DFT results

With HSE06, we obtain for a Rh(Al) center in sapphire (Al2O3) (charge +1, spin 1/2, about C1 symmetry, nucleus: O with 3 Al at 1.86 to 2.00 Å and 1 Rh at 1.95 Å, 1.95 Å from the atom with the most spin) a net p spin on the atom (in its PAW sphere) of 0.034 electrons. With HSE06, we obtain for the Mg(Hf)–Cu(i) center in m-HfO2 (charge +2, spin 1/2, about C1 symmetry, nucleus: O with 3 Hf at 2.05 to 2.14 Å, 2.64 Å from the atom with the most spin) a net p spin on the atom (in its PAW sphere) of 0.070 electrons. Calculations on the Fe(Ga)–Li(Ga) center in beta-Ga2O3 [C2/m] (charge -2, spin 5/2, on the Ga site with 6 O at a mean 2.00 Å and the Ga site with 6 O at a mean 2.00 Å, about C1 symmetry, nucleus: O with 2 Ga at 1.81 to 1.93 Å, 1 Fe at 2.01 Å and 1 Li at 2.28 Å, 2.01 Å from the atom with the most spin) with HSE06 yield a net p spin on the atom (in its PAW sphere) of 0.080 electrons. Calculations on an Ag(Zr) center in monoclinic O2Zr [P21/c] (charge 0, spin 1/2, about C1 symmetry, nucleus: O with 1 Ag at 1.98 Å and 2 Zr at 2.10 to 2.15 Å, 2.77 Å from the atom with the most spin) with HSE06 (remark: a lower, rearranged state exists) yield a net p spin on the atom (in its PAW sphere) of 0.019 electrons. Calculations on the Be(Al)–S(N) center in wurtzite AlN (charge +1, spin 1/2, about Cs symmetry, nucleus: N with 4 Al at 1.89 Å, 2.89 Å from the atom with the most spin) with HSE06 yield a net p spin on the atom (in its PAW sphere) of 0.028 electrons.